Compound  Case  Method  Result
fluorinated bixbyite Y<sub>2</sub>O<sub>3</sub>(111) with 3.1 F/nm²  top Y atom (originally bonded to 3 O and 3 F), simulation cell with a 1.94 nm² cross-section parallel to the surface  r2SCAN+rVV10  Bader partial charge on the yttrium atom 2.26 e; shortest Y–surface bond length 2.19 Å
YF3(010)  top Y atom (originally bonded to 8 F) carrying 2 OCH3 (the surface has 2 F fewer), 1.66 nm² cell  r2SCAN+rVV10  Bader partial charge on the yttrium atom 2.38 e; total Bader charge on the ligands -1.47 e; Δz(Y), outward positive 0.02 Å; shortest Y–surface bond length 2.27 Å; no. of Y-surface bonds left 6